DFT results

In2Ga4PBi5 in P3m1 was studied in HSE06, where its calculated minimum direct band gap equals 0.217 eV.